formula  case  theory  remark  result
H-passivated GaN(0001), except at the reaction site  reaction NH3(g) + CH3* → NH2* + CH4(g) (exchange with a surface group; the molecule's H atom bonds to the surface group's C atom, and the rest of the molecule stays on the surface) at a surface Al atom next to Ga, H on 3 of every 4 surface atoms, including a neighbouring Ga, 1.05 nm² slab cell  transition-state theory on HSE06-D3(BJ)//r2SCAN+rVV10  not checked against measurements  common logarithm of the barrier-crossing frequency per free site, in s⁻¹, from the gas at 1 Torr and 1100 °C 4.6; log10 of the rate constant in s⁻¹ from the adsorbed state at 700 °C 6.9; log10 of the rate constant in s⁻¹ from the adsorbed state at 900 °C 7.9; log10 of the rate constant in s⁻¹ from the adsorbed state at 1100 °C 8.7
amorphous HfO2 surface with an F coverage of 6.7 nm⁻²  ligand transfer F* + SiCl3(CH3) → Cl* + SiFCl2(CH3), which hands Cl to a top Hf atom (originally bonded to 5 F and 1 O), surface unit cell of 1.19 nm²  transition-state theory on rev-vdW-DF2//r2SCAN+rVV10  r2SCAN+rVV10 missed its lab check on barriers; one patch of a glass that a learned potential made; the barrier may be largely the molecule's release from another site; the surface is metastable, as it has a lower form  log10 of the gas-surface reaction rate per open site in s⁻¹ at 1 Torr and 150 °C, gas phase as the initial state -3.8; log10 of the gas-surface reaction rate per open site in s⁻¹ at 1 Torr and 250 °C, gas phase as the initial state -3.1; log10 of the gas-surface reaction rate per open site in s⁻¹ at 1 Torr and 350 °C, gas phase as the initial state -2.5; log10 of the rate constant (s⁻¹) from the adsorbed state at 150 °C 1.9; log10 of the rate constant (s⁻¹) from the adsorbed state at 250 °C 3.8; log10 of the rate constant (s⁻¹) from the adsorbed state at 350 °C 5.0
amorphous Al2O3 with 7.2 F per nm²  ligand transfer F* + SiCl(CH3)3 → Cl* + SiF(CH3)3, which hands Cl to a top Al atom (originally bonded to 2 O and 2 F), 1.11 nm² cell  transition-state theory on HSE06-D3(BJ)//r2SCAN+rVV10  r2SCAN+rVV10 missed its lab check on barriers; one patch of a glass that a learned potential made; the barrier may be largely the molecule's release from another site; the surface is metastable, as it has a lower form  log10 of the gas-surface reaction rate per open site in s⁻¹ at 1 Torr and 150 °C, gas phase as the initial state -2.2; log10 of the gas-surface reaction rate per open site in s⁻¹ at 1 Torr and 250 °C, gas phase as the initial state -1.8; log10 of the gas-surface reaction rate per open site in s⁻¹ at 1 Torr and 350 °C, gas phase as the initial state -1.5; log10 of the rate constant (s⁻¹) from the adsorbed state at 150 °C -0.6; log10 of the rate constant (s⁻¹) from the adsorbed state at 250 °C 1.7; log10 of the rate constant (s⁻¹) from the adsorbed state at 350 °C 3.3
bare Re(0001)  etch step CHF3(g) → CHF2 (on 3 Re) + F (on 1 Re) (CHF3 breaking its C-F bond), 1.05 nm² cell  transition-state theory on r2SCAN+rVV10  not checked against measurements; a lower path may exist  log10 of the gas-surface reaction rate per open site in s⁻¹ at 1 Torr and 25 °C, gas phase as the initial state -15.9; log10 of the gas-surface reaction rate per open site in s⁻¹ at 1 Torr and 250 °C, gas phase as the initial state -7.2; log10 of the gas-surface reaction rate per open site in s⁻¹ at 1 Torr and 600 °C, gas phase as the initial state -2.3; log10 of the rate constant (s⁻¹) from the adsorbed state at 25 °C -9.6; log10 of the rate constant (s⁻¹) from the adsorbed state at 250 °C 0.5; log10 of the rate constant (s⁻¹) from the adsorbed state at 600 °C 6.0
bare anatase TiO2(101)  reaction SiCl4 → SiCl3* + Cl* (dissociative adsorption), 1.16 nm² surface cell  transition-state theory on RPBE//r2SCAN+rVV10  r2SCAN+rVV10 missed its lab check on barriers; a barrierless path may exist  common logarithm of the reaction rate in s⁻¹ per open site under 1 Torr of reactant gas at 100 °C -10.8; common logarithm of the reaction rate in s⁻¹ per open site under 1 Torr of reactant gas at 200 °C -8.3; common logarithm of the reaction rate in s⁻¹ per open site under 1 Torr of reactant gas at 300 °C -6.7; common logarithm of the reaction rate in s⁻¹ per open site under 1 Torr of reactant gas at 400 °C -5.5
fluorinated wurtzite ZnO(10-10) with 11.9 F/nm²  ligand transfer F* + CH3OH → OCH3* + HF, which hands OCH3 to a top Zn atom (originally bonded to 4 F and 1 O), surface unit cell of 1.34 nm²  transition-state theory on ωB97M-V//r2SCAN+rVV10  r2SCAN+rVV10 missed its lab check on barriers; a higher saddle may lie on the way; the products lie above the transition state; the surface is metastable, as it has a lower form  log10 of the gas-surface reaction rate per open site in s⁻¹ at 1 Torr and 250 °C, gas phase as the initial state 4.8; log10 of the gas-surface reaction rate per open site in s⁻¹ at 1 Torr and 350 °C, gas phase as the initial state 4.4; log10 of the rate constant (s⁻¹) from the adsorbed state at 150 °C 6.8; log10 of the rate constant (s⁻¹) from the adsorbed state at 250 °C 8.2; log10 of the rate constant (s⁻¹) from the adsorbed state at 350 °C 9.1
α-cristobalite SiO2(101) with a single-silanol surface concentration of 4.9 × 10¹⁴ cm⁻²  reaction B-O-H* + InMe3 → B-O-InMe2* + CH4 (next cycle's ligand exchange; following O-H* + BCl3 → O-BCl2* + HCl and then O-BCl2* + H2O → O-BCl(OH)* + HCl and then O-BCl(OH)* + H2O → O-B(OH)2* + HCl; the grafted B is bonded to one O of the surface), 1.63 nm² surface cell  transition-state theory on HSE06-D3(BJ)//r2SCAN+rVV10  r2SCAN+rVV10 missed its lab check on barriers  common logarithm of the reaction rate in s⁻¹ per open site under 1 Torr of reactant gas at 100 °C 1.9; common logarithm of the reaction rate in s⁻¹ per open site under 1 Torr of reactant gas at 200 °C 1.4; common logarithm of the reaction rate in s⁻¹ per open site under 1 Torr of reactant gas at 300 °C 1.1; common logarithm of the reaction rate in s⁻¹ per open site under 1 Torr of reactant gas at 400 °C 0.9; log10 of the rate constant (s⁻¹) for reaction from the adsorbed state at 100 °C 4.2; log10 of the rate constant (s⁻¹) for reaction from the adsorbed state at 200 °C 6.0
H-passivated GaN(0001), except at the reaction site  reaction H2O(g) + C2H5* → OH* + C2H6(g) (exchange with a surface group; the molecule's H atom bonds to the surface group's C atom, and the rest of the molecule stays on the surface) at a surface Ga atom, H on 3 of every 4 surface atoms, including a neighbouring Ga, 1.05 nm² slab cell  transition-state theory on HSE06-D3(BJ)//r2SCAN+rVV10  not checked against measurements  common logarithm of the barrier-crossing frequency per free site, in s⁻¹, from the gas at 1 Torr and 700 °C 4.0; common logarithm of the barrier-crossing frequency per free site, in s⁻¹, from the gas at 1 Torr and 900 °C 3.8; common logarithm of the barrier-crossing frequency per free site, in s⁻¹, from the gas at 1 Torr and 1100 °C 3.6; log10 of the rate constant in s⁻¹ from the adsorbed state at 700 °C 7.8; log10 of the rate constant in s⁻¹ from the adsorbed state at 900 °C 8.6; log10 of the rate constant in s⁻¹ from the adsorbed state at 1100 °C 9.2
Ge(100)-(2×1), with one H on each dimer atom  etch step (*Ge)2GeI2 + HI(g) → (*Ge)GeI3 + *GeH (HI breaking the Ge-Ge back bond; once the site has reacted with 1 HI), 1.28 nm² cell  transition-state theory on HSE06-D3(BJ)//r2SCAN+rVV10  r2SCAN+rVV10 missed its lab check on barriers; a lower path may exist  log10 of the elementary-step rate per free surface site in s⁻¹ from the gas at p = 1 Torr and T = 25 °C -12.9; log10 of the elementary-step rate per free surface site in s⁻¹ from the gas at p = 1 Torr and T = 250 °C -6.1; log10 of the elementary-step rate per free surface site in s⁻¹ from the gas at p = 1 Torr and T = 600 °C -2.4; log10 of the rate constant in s⁻¹ for reaction from the adsorbed state at 25 °C -9.0; log10 of the rate constant in s⁻¹ for reaction from the adsorbed state at 250 °C 0.1; log10 of the rate constant in s⁻¹ for reaction from the adsorbed state at 600 °C 5.0
clean (110) GaP  reaction As(CH3)3(g) → As(CH3)2* + CH3* (dissociative adsorption; As(CH3)2 goes to the P atom and CH3 to the Ga atom) at two bonded surface atoms (bare Ga and bare P), 1.25 nm² surface cell  transition-state theory on rev-vdW-DF2//r2SCAN+rVV10  r2SCAN+rVV10 missed its lab check on barriers; a higher saddle may lie on the way  common logarithm of the reaction rate in s⁻¹ per open site under 1 Torr of reactant gas at 400 °C -8.1; common logarithm of the reaction rate in s⁻¹ per open site under 1 Torr of reactant gas at 550 °C -6.3; common logarithm of the reaction rate in s⁻¹ per open site under 1 Torr of reactant gas at 700 °C -5.0; log10 of the rate constant (s⁻¹) for reaction from the adsorbed state at 400 °C -3.9; log10 of the rate constant (s⁻¹) for reaction from the adsorbed state at 550 °C -0.8; log10 of the rate constant (s⁻¹) for reaction from the adsorbed state at 700 °C 1.3
Si(110):H (1 H per top Si)  etch step (*Si)(*SiH)2Si(OH) + HF(g) → (*SiH)2SiF(OH) + *SiH (HF breaking the Si-Si back bond), 1.25 nm² supercell  transition-state theory on rev-vdW-DF2//r2SCAN+rVV10  r2SCAN+rVV10 missed its lab check on barriers  log10 of the elementary-step rate per free surface site in s⁻¹ from the gas at p = 1 Torr and T = 25 °C -21.1; log10 of the elementary-step rate per free surface site in s⁻¹ from the gas at p = 1 Torr and T = 250 °C -10.6; log10 of the elementary-step rate per free surface site in s⁻¹ from the gas at p = 1 Torr and T = 600 °C -4.9; log10 of the rate constant in s⁻¹ for reaction from the adsorbed state at 25 °C -18.2; log10 of the rate constant in s⁻¹ for reaction from the adsorbed state at 250 °C -5.0; log10 of the rate constant in s⁻¹ for reaction from the adsorbed state at 600 °C 2.0
(0001) face of β-Si3N4 bearing 6.0 NH2 and 6.0 NH per 100 Å²  reaction Si-N-H* + TaCl5 → Si-N-TaCl4* + HCl (next cycle's ligand exchange; following N-H* + SiCl4 → N-SiCl3* + HCl and then N-SiCl3* + NH3 → N-SiCl2(NH2)* + HCl and then N-SiCl2(NH2)* + NH3 → N-SiCl(NH2)2* + HCl and then N-SiCl(NH2)2* + NH3 → N-Si(NH2)3* + HCl; the grafted Si is bonded to one NH of the surface), 1.50 nm² surface cell  transition-state theory on r2SCAN+rVV10  this method missed its lab check on barriers; a higher saddle may lie on the way; the products lie above the transition state  common logarithm of the reaction rate in s⁻¹ per open site under 1 Torr of reactant gas at 400 °C 4.3; log10 of the rate constant (s⁻¹) for reaction from the adsorbed state at 100 °C -1.8; log10 of the rate constant (s⁻¹) for reaction from the adsorbed state at 200 °C 1.2; log10 of the rate constant (s⁻¹) for reaction from the adsorbed state at 300 °C 3.1; log10 of the rate constant (s⁻¹) for reaction from the adsorbed state at 400 °C 4.5
hydroxylated hexagonal La2O3(0001) surface with 10.0 OH/nm²  reaction O-AlMe(OiPr)* + H2O → O-Al(OH)(OiPr)* + CH4 (co-reactant's ligand exchange; following O-H* + AlMe2(OiPr) → O-AlMe(OiPr)* + CH4; the grafted Al is bonded to one O and one OH of the surface), surface cell area 1.20 nm²  transition-state theory on HSE06-D3(BJ)//r2SCAN+rVV10  r2SCAN+rVV10 missed its lab check on barriers  common logarithm of the barrier-crossing frequency per free site, in s⁻¹, from the gas at 1 Torr and 100 °C -4.5; common logarithm of the barrier-crossing frequency per free site, in s⁻¹, from the gas at 1 Torr and 200 °C -3.2; common logarithm of the barrier-crossing frequency per free site, in s⁻¹, from the gas at 1 Torr and 300 °C -2.4; common logarithm of the barrier-crossing frequency per free site, in s⁻¹, from the gas at 1 Torr and 400 °C -1.8; log10 of the rate constant in s⁻¹ from the adsorbed state at 100 °C -3.1; log10 of the rate constant in s⁻¹ from the adsorbed state at 200 °C 0.1
2×1-reconstructed clean Ge(001)  reaction H2O(g) → OH* + H* (dissociative adsorption; OH goes to the Ge atom and H to the Sn atom) at the two atoms of one dimer (bare Ge and bare Sn), surface cell area 2.56 nm²  transition-state theory on HSE06-D3(BJ)//r2SCAN+rVV10  r2SCAN+rVV10 missed its lab check on barriers  common logarithm of the barrier-crossing frequency per free site, in s⁻¹, from the gas at 1 Torr and 300 °C -3.7; common logarithm of the barrier-crossing frequency per free site, in s⁻¹, from the gas at 1 Torr and 400 °C -2.8; common logarithm of the barrier-crossing frequency per free site, in s⁻¹, from the gas at 1 Torr and 500 °C -2.1; log10 of the rate constant in s⁻¹ from the adsorbed state at 300 °C 1.8; log10 of the rate constant in s⁻¹ from the adsorbed state at 400 °C 3.3; log10 of the rate constant in s⁻¹ from the adsorbed state at 500 °C 4.5
clean GaAs (110) facet  reaction AsH3(g) → AsH2* + H* (dissociative adsorption; AsH2 goes to the In atom and H to the As atom) at two bonded surface atoms (bare In and bare As), surface cell area 1.35 nm²  transition-state theory on r2SCAN+rVV10  this method missed its lab check on barriers  common logarithm of the barrier-crossing frequency per free site, in s⁻¹, from the gas at 1 Torr and 400 °C -2.3; common logarithm of the barrier-crossing frequency per free site, in s⁻¹, from the gas at 1 Torr and 550 °C -1.3; common logarithm of the barrier-crossing frequency per free site, in s⁻¹, from the gas at 1 Torr and 700 °C -0.6; log10 of the rate constant in s⁻¹ from the adsorbed state at 400 °C 3.5; log10 of the rate constant in s⁻¹ from the adsorbed state at 550 °C 5.1; log10 of the rate constant in s⁻¹ from the adsorbed state at 700 °C 6.3
clean (110) facet of In0.5Ga0.5As  etch step CH2F2(g) → CH2F (on 1 As) + F (on 1 Ga) (CH2F2 breaking its C-F bond), 1.46 nm² supercell  transition-state theory on rev-vdW-DF2//r2SCAN+rVV10  not checked against measurements; the alloy is an ordered stand-in  log10 of the elementary-step rate per free surface site in s⁻¹ from the gas at p = 1 Torr and T = 25 °C -7.5; log10 of the elementary-step rate per free surface site in s⁻¹ from the gas at p = 1 Torr and T = 250 °C -3.6; log10 of the elementary-step rate per free surface site in s⁻¹ from the gas at p = 1 Torr and T = 600 °C -1.3; log10 of the rate constant in s⁻¹ for reaction from the adsorbed state at 25 °C -1.7; log10 of the rate constant in s⁻¹ for reaction from the adsorbed state at 250 °C 3.8; log10 of the rate constant in s⁻¹ for reaction from the adsorbed state at 600 °C 6.8
hydroxylated m-ZrO2(001) surface with 7.5 nm⁻² of bridging OH  reaction O-Ti(NMe2)3* + H2O → O-Ti(NMe2)2(OH)* + HNMe2 (co-reactant's ligand exchange; following O-H* + Ti(NMe2)4 → O-Ti(NMe2)3* + HNMe2; the grafted Ti is bonded to two O and one OH of the surface), 1.07 nm² surface cell  transition-state theory on rev-vdW-DF2//r2SCAN+rVV10  r2SCAN+rVV10 missed its lab check on barriers; a higher saddle may lie on the way; a lower path may exist; the barrier may be largely the molecule's release from another site  common logarithm of the reaction rate in s⁻¹ per open site under 1 Torr of reactant gas at 100 °C -9.3; common logarithm of the reaction rate in s⁻¹ per open site under 1 Torr of reactant gas at 200 °C -6.9; common logarithm of the reaction rate in s⁻¹ per open site under 1 Torr of reactant gas at 300 °C -5.3; common logarithm of the reaction rate in s⁻¹ per open site under 1 Torr of reactant gas at 400 °C -4.1; log10 of the rate constant (s⁻¹) for reaction from the adsorbed state at 100 °C -8.0; log10 of the rate constant (s⁻¹) for reaction from the adsorbed state at 200 °C -3.6
otherwise clean AlN(10-10)  reaction GeH4(g) + NH2* → NH(GeH3)* + H2(g) (exchange with a surface group; the molecule's Ge atom gives one of its own H atoms to the leaving group, and takes the surface's) at a surface Al atom, a neighbouring N bears H, 1.23 nm² cell  transition-state theory on r2SCAN+rVV10  not checked against measurements; a lower path may exist; the reference surface relaxed to a lower form; the surface rearranged as it relaxed  common logarithm of the barrier-crossing frequency per free site, in s⁻¹, from the gas at 1 Torr and 1100 °C -3.4; common logarithm of the barrier-crossing frequency per free site, in s⁻¹, from the gas at 1 Torr and 1350 °C -2.0; common logarithm of the barrier-crossing frequency per free site, in s⁻¹, from the gas at 1 Torr and 1600 °C -0.9; log10(k/s⁻¹) from an intermediate at 1100 °C 2.8; log10(k/s⁻¹) from an intermediate at 1350 °C 4.6; log10(k/s⁻¹) from an intermediate at 1600 °C 6.0
clean GaAs(111)A-(2×2) surface  reaction Ga(CH3)3(g) → Ga(CH3)2* + CH3* (dissociative adsorption; Ga(CH3)2 goes to the As atom and CH3 to the Ga atom) at two bonded surface atoms (bare Ga and bare As), surface cell area 1.66 nm²  transition-state theory on HSE06-D3(BJ)//r2SCAN+rVV10  r2SCAN+rVV10 missed its lab check on barriers  common logarithm of the barrier-crossing frequency per free site, in s⁻¹, from the gas at 1 Torr and 400 °C 3.7; common logarithm of the barrier-crossing frequency per free site, in s⁻¹, from the gas at 1 Torr and 550 °C 2.8; common logarithm of the barrier-crossing frequency per free site, in s⁻¹, from the gas at 1 Torr and 700 °C 2.3; log10 of the rate constant in s⁻¹ from the adsorbed state at 400 °C 10.5; log10 of the rate constant in s⁻¹ from the adsorbed state at 550 °C 10.6; log10 of the rate constant in s⁻¹ from the adsorbed state at 700 °C 10.7
4H-SiC(0001) with H on all other sites  reaction H(g) + CH3* → CH2* + H2(g) (abstraction by a radical) at a surface Si atom, with an H-terminated Si neighbour, 0.98 nm² supercell  transition-state theory on rev-vdW-DF2//r2SCAN+rVV10  r2SCAN+rVV10 missed its lab check on barriers  common logarithm of the barrier-crossing frequency per free site, in s⁻¹, from the gas at 1 Torr and 1100 °C 4.8; common logarithm of the barrier-crossing frequency per free site, in s⁻¹, from the gas at 1 Torr and 1350 °C 4.9; common logarithm of the barrier-crossing frequency per free site, in s⁻¹, from the gas at 1 Torr and 1600 °C 4.9
clean GaSb (110) facet  reaction PH3(g) → PH2* + H* (dissociative adsorption; PH2 goes to the Ga atom and H to the Sb atom) at two bonded surface atoms (bare Ga and bare Sb), surface cell area 1.58 nm²  transition-state theory on ωB97M-V//r2SCAN+rVV10  r2SCAN+rVV10 missed its lab check on barriers  common logarithm of the barrier-crossing frequency per free site, in s⁻¹, from the gas at 1 Torr and 400 °C -4.2; common logarithm of the barrier-crossing frequency per free site, in s⁻¹, from the gas at 1 Torr and 550 °C -2.9; common logarithm of the barrier-crossing frequency per free site, in s⁻¹, from the gas at 1 Torr and 700 °C -1.9; log10 of the rate constant in s⁻¹ from the adsorbed state at 400 °C 0.6; log10 of the rate constant in s⁻¹ from the adsorbed state at 550 °C 2.9; log10 of the rate constant in s⁻¹ from the adsorbed state at 700 °C 4.4
θ-TaN(0001), with a full layer of NH in the places of the next N  reaction N-H* + MoO2Cl2 → N-MoO2Cl* + HCl (first ligand exchange), surface cell area 0.89 nm²  transition-state theory on rev-vdW-DF2//r2SCAN+rVV10  r2SCAN+rVV10 missed its lab check on barriers; a higher saddle may lie on the way; a lower path may exist; its electronic state is in doubt  common logarithm of the barrier-crossing frequency per free site, in s⁻¹, from the gas at 1 Torr and 100 °C -3.9; common logarithm of the barrier-crossing frequency per free site, in s⁻¹, from the gas at 1 Torr and 200 °C -3.0; common logarithm of the barrier-crossing frequency per free site, in s⁻¹, from the gas at 1 Torr and 300 °C -2.4; common logarithm of the barrier-crossing frequency per free site, in s⁻¹, from the gas at 1 Torr and 400 °C -2.0
β2 phase of the otherwise clean InAs(001)-(2×4) surface  reaction H2(g) + CH3* → H* + CH4(g) (exchange with a surface group; the molecule's H atom bonds to the surface group's C atom, and the rest of the molecule stays on the surface) at a surface In atom at the trench's edge, with an H-terminated As neighbour, 2.96 nm² supercell  transition-state theory on RPBE//r2SCAN+rVV10  not checked against measurements  common logarithm of the barrier-crossing frequency per free site, in s⁻¹, from the gas at 1 Torr and 400 °C -8.9; common logarithm of the barrier-crossing frequency per free site, in s⁻¹, from the gas at 1 Torr and 550 °C -6.8; common logarithm of the barrier-crossing frequency per free site, in s⁻¹, from the gas at 1 Torr and 700 °C -5.3
pristine bixbyite In2O3(111)  etch step CH2F2(g) → CH2F (on 1 O) + F (on 2 In) (CH2F2 breaking its C-F bond), 1.78 nm² supercell  transition-state theory on rev-vdW-DF2//r2SCAN+rVV10  not checked against measurements  log10 of the elementary-step rate per free surface site in s⁻¹ from the gas at p = 1 Torr and T = 25 °C -15.4; log10 of the elementary-step rate per free surface site in s⁻¹ from the gas at p = 1 Torr and T = 250 °C -7.8; log10 of the elementary-step rate per free surface site in s⁻¹ from the gas at p = 1 Torr and T = 600 °C -3.6; log10 of the rate constant in s⁻¹ for reaction from the adsorbed state at 25 °C -13.1; log10 of the rate constant in s⁻¹ for reaction from the adsorbed state at 250 °C -1.9; log10 of the rate constant in s⁻¹ for reaction from the adsorbed state at 600 °C 4.0